r2SCAN+rVV10 gives As24Cd16CrP8Sn15 (P1) a largest atomic moment of 2.43 μB, a magnetisation of 0.00 T and a lead of parallel spins over the best other order of -3 meV per magnetic atom.
DFT-r2SCAN gives BaFe2Si2 (I4/mmm) a largest atomic moment of 2.19 μB, a magnetisation of 0.00 T, a size of the spin polarisation at Fermi level of 0.00 % and a lead of parallel spins over the best other order of -70 meV per magnetic atom.
r2SCAN+rVV10 predicts that Br2Ca2CuO2 (I4/mmm) has a largest atomic moment of 0.50 μB, a magnetisation of 0.00 T and a lead of parallel spins over the best other order of -88 meV per magnetic atom.
DFT-r2SCAN gives Au2Hf (Immm) (remark: the magnetic order is undecided) a largest atomic moment of 0.10 μB, a magnetisation of 0.04 T and a size of the spin polarisation at Fermi level of 23 %.
DFT-r2SCAN predicts that Ru4Si3V (Im-3m) (remark: the magnetic order is undecided) has a largest atomic moment of 1.00 μB, a magnetisation of 0.12 T, a size of the spin polarisation at Fermi level of 100 % and a lead of parallel spins over the best other order of 1 meV per magnetic atom.
DFT-r2SCAN gives ScMg2 (Cmcm) (remark: the magnetic order is undecided) a largest atomic moment of 0.12 μB, a magnetisation of 0.03 T, a size of the spin polarisation at Fermi level of 2 % and a lead of parallel spins over the best other order of 1 meV per magnetic atom.
DFT-r2SCAN gives CoFe5Ga6 (P2/m) a largest atomic moment of 2.65 μB, a magnetisation of 0.00 T and a size of the spin polarisation at Fermi level of 0.00 %.
DFT-r2SCAN gives Co2Mn5 (R-3m) a largest atomic moment of 3.48 μB, a magnetisation of 0.00 T and a size of the spin polarisation at Fermi level of 0.00 %.
DFT-r2SCAN predicts that GeRh5V2 (Cmmm) (remark: the magnetic order is undecided) has a largest atomic moment of 1.17 μB, a magnetisation of 0.00 T, a size of the spin polarisation at Fermi level of 0.00 % and a lead of parallel spins over the best other order of -4 meV per magnetic atom.
DFT-r2SCAN predicts that NScTi (Pnma) has a largest atomic moment of 0.28 μB, a magnetisation of 0.00 T, a size of the spin polarisation at Fermi level of 0.00 % and a lead of parallel spins over the best other order of -9 meV per magnetic atom.
DFT-r2SCAN predicts that Sc10Ge3Te3 (P-62m) has a largest atomic moment of 0.38 μB, a magnetisation of 0.11 T, a size of the spin polarisation at Fermi level of 11 % and a lead of parallel spins over the best other order of 7 meV per magnetic atom.
r2SCAN+rVV10 predicts that F4Nb (I4/mmm) has a largest atomic moment of 0.41 μB, a magnetisation of 0.00 T and a lead of parallel spins over the best other order of -95 meV per magnetic atom.
DFT-r2SCAN gives Mn2Fe3Al4 (I4/mmm) a largest atomic moment of 3.06 μB, a magnetisation of 0.17 T, a size of the spin polarisation at Fermi level of 14 % and a lead of parallel spins over the best other order of -34 meV per magnetic atom.
DFT-r2SCAN predicts that CCu12O16P3 (P3m1) (remark: the magnetic order is undecided) has a largest atomic moment of 0.13 μB, a magnetisation of 0.03 T and a size of the spin polarisation at Fermi level of 74 %.
r2SCAN+U predicts that BiCa24Co5O36 (P-3) (remark: the magnetic order is undecided) has a largest atomic moment of 1.07 μB, a magnetisation of 0.00 T and a lead of parallel spins over the best other order of 0.0 meV per magnetic atom.
DFT-r2SCAN gives CTi3Zn3 (Fd-3m) a largest atomic moment of 0.20 μB, a magnetisation of 0.12 T, a size of the spin polarisation at Fermi level of 23 % and a lead of parallel spins over the best other order of 4 meV per magnetic atom.